DFT results

Task: estimate the DFT-PBEsol result for W randomly substituted for Ir in cubic Ir (iridium) (Fm-3m, No. 225) (N_defects/N_sites = 12.0/100).
Answer: typical d_NN(W–W) 2.83 angstrom, typical nearest-neighbor distance from W to Ir 2.66 angstrom and typical d_NN(Ir–Ir) 2.69 angstrom